First-principles data

We ran r2SCAN on orthorhombic F5 K1 Na1 Nb1 O1 (Pna21) and found that its compression modulus is 30 GPa.
We ran r2SCAN on orthorhombic Ag1 O6 Sc1 Se2 (Pnma) and found that its electron effective mass along b is 1.3 m₀, its me*[001] is 2.4 m₀ and its electron effective mass along a is 9.7 m₀.